{"formula": "monoclinic Sr3Zn3Al(001)", "sg": "C2/m", "case": "SrZn termination above SrZn and Sr", "xc": "r2SCAN", "electron work function [eV]": 2.67}
{"formula": "SrZnAsF", "sg": "P4/nmm", "case": "C on As's site", "xc": "r2SCAN with HSE06 band edges", "remark": "further charges may be stable", "no. of unpaired electrons for defect charge 0": 1, "no. of unpaired electrons for defect charge -1": 0.00}
{"formula": "KErO2", "sg": "R-3m", "case": "interstitial Er, in the growth that favours it most", "xc": "r2SCAN with HSE06 band edges", "remark": "further charges may be stable", "formation energy with the Fermi level at midgap [eV]": 3.97}
{"formula": "Ru2Si3", "sg": "Pbcn", "case": "(100) surface, ending in half a plane of Si over Si and Ru", "xc": "r2SCAN", "electron work function [eV]": 4.88}